First-principles data

compound & space group & system & method & metastable transition level above valence band (+5/+4) [eV] & metastable transition level above valence band (+4/+3) [eV] & metastable transition level above valence band (+3/+2) [eV] & metastable transition level above valence band (+2/+1) [eV] & metastable transition level above valence band (+1/0) [eV] \\
\hline
monoclinic HfO$_2$ & P2$_1$/c, no. 14 & defect pair of a Zr-for-Hf substitution and a S-for-O substitution & r²SCAN & -0.25 & 1.03 & 0.25 & 1.58 & 0.87 \\